trigonal AuNa2As (space group P3_121) by r2SCAN -> net moment 0.0 μB per atom
tetragonal Hf2Ba3O7 (space group I4/mmm) by a fit to the RPA's screening (on r2SCAN's bands) -> inverse range of the screening 1.40 Å⁻¹